crystal & system & theory & remark & result \\
\hline
polar Pca2₁ ZrO$_{2}$ with cation-site fractions of 3.12% Lu and 3.12% Nb & 0 GPa, one Zr$_{30}$LuNbO$_{64}$ quasirandom supercell, spatially uniform +P to −P switching, tetragonal pathway & GGA-PBEsol & not checked against measurements & switching barrier 39.1 meV per formula unit; energy of the reversed state relative to the start, with the dopants left in place -1.1 meV per formula unit; spontaneous polarization (half the charge switched along c) 54.3 μC/cm² \\
wurtzite GaN doped with 8.33% Sc on the cation sites & Ga$_{44}$Sc$_{4}$N$_{48}$ SQS (one configuration), (0001) film strained biaxially by +3%, homogeneous +P to -P or reverse switching through the layered hexagonal structure & DFT-LDA & not checked against measurements & switching barrier 362.1 meV per formula unit; energy of the reversed state relative to the start, with the dopants left in place 0.0 meV per formula unit \\
HfO$_{2}$ (polar orthorhombic, Pca2_1) co-doped with Y on 3.12% and Gd on 3.12% of cation sites, with charge-compensating vacancies on 1.56% of the O sublattice & stress-free, one SQS (Hf$_{30}$YGdO$_{63}$), homogeneous switching, polar layers become spacers and spacers become polar & GGA-PBEsol & not checked against measurements; another path to the same state is lower & switching barrier 91.2 meV per formula unit \\
polar orthorhombic (Pca21) Hf$_{0.5}$Zr$_{0.5}$O$_{2}$ with Y on 6.25% of the cation sites and compensating vacancies on 1.56% of the O sites & (001) film, -2% biaxial strain, Hf$_{15}$Zr$_{15}$Y$_{2}$O$_{63}$ SQS cell, homogeneous polarization switching via Pbcm with O crossing the cation planes & GGA-PBEsol & not checked against measurements & switching barrier 143.5 meV per formula unit; energy of the reversed state relative to the start, with the dopants left in place 2.6 meV per formula unit; spontaneous polarization (half the charge switched along c) 66.0 μC/cm² \\
wurtzite GaN doped with 41.7% In on the cation sites & stress-free, one Ga$_{28}$In$_{20}$N$_{48}$ SQS, homogeneous ferroelectric reversal along the path through the layered-hexagonal nonpolar reference & r2SCAN+rVV10 & not checked against measurements & switching barrier 397.8 meV per formula unit; energy of the reversed state relative to the start, with the dopants left in place -0.4 meV per formula unit; spontaneous polarization (half the charge switched along c) 121.8 μC/cm² \\
wurtzite AlN doped with 33.3% Lu on the cation sites & (0001) thin film, +3% epitaxial strain, one Al$_{32}$Lu$_{16}$N$_{48}$ SQS supercell, lowest unconstrained path found for ferroelectric switching of 48 f.u. & HSE06 on r2SCAN+rVV10 geometries & not checked against measurements & switching barrier 37.5 meV per formula unit \\
polar orthorhombic (Pca21) HfO2 with Ca on 3.12% of the cation sites and compensating vacancies on 1.56% of the O sites & (001) film at 0% biaxial strain, one quasi-random Hf31CaO63 cell, lowest unconstrained path found for polarization reversal in 32 formula units & DFT-LDA & not checked against measurements; the path passes a structure below both polar states & switching barrier 34.9 meV per formula unit \\
polar o-Hf$_{0.5}$Zr$_{0.5}$O$_{2}$ with 6.25% of the cations replaced by Ge & (111) layer under equibiaxial strain of -1%, one Hf$_{15}$Zr$_{15}$Ge$_{2}$O$_{64}$ special quasi-random cell, domain-wall-free switching with interchange of spacer and polar sublayers & r²SCAN & not checked against measurements & switching barrier 28.5 meV per formula unit; energy of the reversed state relative to the start, with the dopants left in place -0.2 meV per formula unit; spontaneous polarization (half the charge switched along c) 43.5 μC/cm² \\
polar orthorhombic (Pca21) ZrO2 with Ca on 3.12% of the cation sites and compensating vacancies on 1.56% of the O sites & (111) film at -2% biaxial strain, one quasi-random Zr31CaO63 cell, lowest unconstrained path found for polarization reversal in 32 formula units & DFT-LDA & not checked against measurements & switching barrier 20.2 meV per formula unit \\
Zn/Hf co-substituted wurtzite AlN with cation-site fractions of 12.5% Zn and 12.5% Hf & zero pressure, single Al$_{36}$Zn$_{6}$Hf$_{6}$N$_{48}$ SQS realization, lowest switching path found with all atoms free to move independently, 48 f.u. & r²SCAN & not checked against measurements & switching barrier 68.8 meV per formula unit \\
polar orthorhombic (Pca21) ZrO$_{2}$ with Sr on 3.12% of the cation sites and compensating vacancies on 1.56% of the O sites & -3% biaxially strained (001) film, disorder represented by a single Zr$_{31}$SrO$_{63}$ SQS, concerted polarization flip along the tetragonal pathway & HSE06 on r2SCAN+rVV10 geometries & not checked against measurements & switching barrier 36.9 meV per formula unit \\
polar orthorhombic (Pca21) ZrO2 with uncompensated vacancies on 4.69% of the O sites & stress-free, Zr32O61 cell, uniform polarization reversal with oxygen crossing the cation planes, through Pbcm & DFT-LDA & not checked against measurements & switching barrier 87.2 meV per formula unit; energy of the reversed state relative to the start, with the dopants left in place 2.5 meV per formula unit; spontaneous polarization (half the charge switched along c) 62.4 μC/cm² \\
wurtzite Al0.75Sc0.25N with Ga on 8.33% of the cation sites & (0001) film at +1% biaxial strain, one quasi-random Al32Sc12Ga4N48 cell, uniform polarization reversal through the layered hexagonal structure & r²SCAN & not checked against measurements & switching barrier 250.2 meV per formula unit; energy of the reversed state relative to the start, with the dopants left in place 5.0 meV per formula unit \\
Zr-doped wurtzite AlN with Zr on 6.25% of cation sites and charge-compensating vacancies on 2.08% of cation sites & zero pressure, single Al$_{44}$Zr$_{3}$N$_{48}$ SQS realization, lowest switching path found with all atoms free to move independently, 48 f.u. & GGA-PBEsol & not checked against measurements & switching barrier 77.1 meV per formula unit \\
polar orthorhombic (Pca21) Hf$_{0.5}$Zr$_{0.5}$O$_{2}$ with Mg on 3.12% of the cation sites and compensating vacancies on 1.56% of the O sites & (001) layer under equibiaxial strain of -2%, one Zr$_{16}$Hf$_{15}$MgO$_{63}$ special quasi-random cell, domain-wall-free switching with interchange of spacer and polar sublayers & DFT-LDA & not checked against measurements & switching barrier 55.4 meV per formula unit; energy of the reversed state relative to the start, with the dopants left in place 26.7 meV per formula unit; spontaneous polarization (half the charge switched along c) 57.4 μC/cm² \\
Hf$_{0.5}$Zr$_{0.5}$O$_{2}$ (polar orthorhombic, Pca2_1) co-doped with La on 3.12% and Sc on 3.12% of cation sites, with charge-compensating vacancies on 1.56% of the O sublattice & cell relaxed to zero stress, single Hf$_{15}$Zr$_{15}$LaScO$_{63}$ SQS, all units switched together through Pbcm, oxygen penetrating the cation planes & DFT-LDA & not checked against measurements & switching barrier 142.1 meV per formula unit; energy of the reversed state relative to the start, with the dopants left in place -1.3 meV per formula unit; spontaneous polarization (half the charge switched along c) 65.8 μC/cm² \\
polar orthorhombic (Pca21) Hf$_{0.5}$Zr$_{0.5}$O$_{2}$ with Sc on 6.25% of the cation sites and compensating vacancies on 1.56% of the O sites & (111) thin film, -1% epitaxial strain, one Hf$_{15}$Zr$_{15}$Sc$_{2}$O$_{63}$ SQS supercell, lowest unconstrained path found for ferroelectric switching of 32 f.u. & GGA-PBEsol & not checked against measurements & switching barrier 24.0 meV per formula unit \\
polar orthorhombic (Pca21) ZrO2 with Lu on 6.25% of the cation sites and Ta on 6.25% of the cation sites & stress-free, one quasi-random Zr28Lu2Ta2O64 cell, uniform polarization reversal with oxygen crossing the cation planes, through Pbcm & GGA-PBEsol & not checked against measurements & switching barrier 134.0 meV per formula unit; energy of the reversed state relative to the start, with the dopants left in place -0.3 meV per formula unit; spontaneous polarization (half the charge switched along c) 66.4 μC/cm² \\
polar orthorhombic (Pca21) ZrO$_{2}$ with Sc on 6.25% of the cation sites and compensating vacancies on 1.56% of the O sites & (001) thin film, +2% epitaxial strain, one Zr$_{30}$Sc$_{2}$O$_{63}$ SQS supercell, lowest unconstrained path found for ferroelectric switching of 32 f.u. & r2SCAN+rVV10 & not checked against measurements; the path passes a structure below both polar states & switching barrier 15.4 meV per formula unit \\
polar orthorhombic (Pca2_1) Hf$_{0.5}$Zr$_{0.5}$O$_{2}$, Ge on 3.12% of cation sites, uncompensated O vacancies on 1.56% of O sites & 0 GPa, one Zr$_{16}$Hf$_{15}$GeO$_{63}$ quasirandom supercell, spatially uniform +P to −P switching, tetragonal pathway & r2SCAN+rVV10 & not checked against measurements & switching barrier 46.1 meV per formula unit; energy of the reversed state relative to the start, with the dopants left in place 28.7 meV per formula unit; spontaneous polarization (half the charge switched along c) 48.2 μC/cm² \\
polar orthorhombic (Pca21) Hf0.5Zr0.5O2 with Al on 3.12% of the cation sites and F on 1.56% of the anion sites & stress-free, one quasi-random Zr16Hf15AlO63F cell, lowest unconstrained path found for polarization reversal in 32 formula units & DFT-LDA & not checked against measurements & switching barrier 42.0 meV per formula unit \\
wurtzite GaN doped with 41.7% Er on the cation sites & zero pressure, single Ga$_{28}$Er$_{20}$N$_{48}$ SQS realization, lowest switching path found with all atoms free to move independently, 48 f.u. & HSE06 on r2SCAN+rVV10 geometries & not checked against measurements & switching barrier 49.0 meV per formula unit \\
polar orthorhombic (Pca21) HfO2 with Ni on 3.12% of the cation sites and compensating vacancies on 1.56% of the O sites & stress-free, one quasi-random Hf31NiO63 cell, lowest unconstrained path found for polarization reversal in 32 formula units & r2SCAN+rVV10 & not checked against measurements & switching barrier 57.0 meV per formula unit \\
wurtzite AlN doped with 33.3% Yb on the cation sites & zero pressure, single Al$_{32}$Yb$_{16}$N$_{48}$ SQS realization, lowest switching path found with all atoms free to move independently, 48 f.u. & DFT-LDA & not checked against measurements & switching barrier 48.6 meV per formula unit \\
polar orthorhombic (Pca21) HfO2 & (101) film at +1% biaxial strain, uniform polarization reversal through the tetragonal structure & HSE06 on r2SCAN+rVV10 geometries & not checked against measurements & switching barrier 77.5 meV per formula unit \\
polar orthorhombic (Pca21) Hf0.5Zr0.5O2 with Al on 6.25% of the cation sites and compensating vacancies on 1.56% of the O sites & (001) film at -1% biaxial strain, one quasi-random Hf15Zr15Al2O63 cell, uniform polarization reversal with oxygen crossing the cation planes, through Pbcm & GGA-PBEsol & not checked against measurements & switching barrier 135.6 meV per formula unit; energy of the reversed state relative to the start, with the dopants left in place 11.7 meV per formula unit; spontaneous polarization (half the charge switched along c) 70.6 μC/cm² \\
polar orthorhombic (Pca21) ZrO$_{2}$ with Ni on 3.12% of the cation sites and compensating vacancies on 1.56% of the O sites & 0 GPa, one Zr$_{31}$NiO$_{63}$ quasirandom supercell, spatially uniform +P to −P switching, tetragonal pathway & DFT-LDA & not checked against measurements; probably an upper bound & switching barrier 35.2 meV per formula unit \\
polar orthorhombic (Pca21) ZrO$_{2}$ with B on 12.5% of the cation sites and compensating vacancies on 3.12% of the O sites & 0 GPa, one Zr$_{28}$B$_{4}$O$_{62}$ quasirandom supercell, spatially uniform +P to −P switching, tetragonal pathway & GGA-PBEsol & not checked against measurements; the polar phase is strongly distorted; the tetragonal structure is distorted & switching barrier 64.2 meV per formula unit; energy of the reversed state relative to the start, with the dopants left in place 17.8 meV per formula unit; spontaneous polarization (half the charge switched along c) 39.9 μC/cm² \\
polar orthorhombic (Pca21) ZrO$_{2}$ with Mg on 3.12% of the cation sites and compensating vacancies on 1.56% of the O sites & cell relaxed to zero stress, single Zr$_{31}$MgO$_{63}$ SQS, all units switched together through Pbcm, oxygen penetrating the cation planes & r²SCAN & not checked against measurements & switching barrier 135.9 meV per formula unit; energy of the reversed state relative to the start, with the dopants left in place 0.0 meV per formula unit; spontaneous polarization (half the charge switched along c) 67.0 μC/cm² \\
wurtzite Ga0.75Sc0.25N with Lu on 16.7% of the cation sites & stress-free, one quasi-random Ga28Sc12Lu8N48 cell, uniform polarization reversal through the layered hexagonal structure & r2SCAN+rVV10 & not checked against measurements & switching barrier 154.1 meV per formula unit; energy of the reversed state relative to the start, with the dopants left in place -1.0 meV per formula unit; spontaneous polarization (half the charge switched along c) 106.3 μC/cm² \\
polar orthorhombic (Pca21) HfO2 with Al on 6.25% of the cation sites, Ti on 3.12% of the cation sites and compensating vacancies on 1.56% of the O sites & stress-free, one quasi-random Hf29Al2TiO63 cell, uniform polarization reversal through the tetragonal structure & GGA-PBEsol & not checked against measurements; the tetragonal structure is distorted & switching barrier 69.0 meV per formula unit; energy of the reversed state relative to the start, with the dopants left in place 39.5 meV per formula unit; spontaneous polarization (half the charge switched along c) 46.3 μC/cm² \\
polar orthorhombic (Pca21) Hf0.5Zr0.5O2 with Ce on 12.5% of the cation sites & stress-free, one quasi-random Hf14Zr14Ce4O64 cell, uniform polarization reversal through the tetragonal structure & GGA-PBEsol & not checked against measurements & switching barrier 36.4 meV per formula unit; energy of the reversed state relative to the start, with the dopants left in place 3.4 meV per formula unit; spontaneous polarization (half the charge switched along c) 48.5 μC/cm² \\